Computed values

Calculations on Fe2 Mn2 Ni5 Pt1 [P4mm, tetragonal] with PBEsol (remark: doubtful: it includes the strain energy of another functional's geometry) yield an E_f of 0.02 eV per atom.
With WC, we obtain for Co1 Cu1 [Pm3̄m, cubic] an average DOS within approximately ±0.2 eV of the Fermi level of 0.849 states/eV per atom, an average v_F of 3.202 10⁵ m/s, a spin polarization P close to the Fermi level of -68.73 %, a maximum atom-resolved spin moment of 1.440 Bohr magnetons and a structural energy difference relative to the P6̄m2 form of 122.6 meV/atom.
With PBEsol+D3(BJ), we obtain for SiS2-type BeCl₂ a calculated E_g^dir of 6.723 eV.
With PBE, we obtain for Ca2ZrTiO6 [P4/mmm] (remark: doubtful) a hole conductivity effective mass (directional harmonic mean) of 1.461 m0.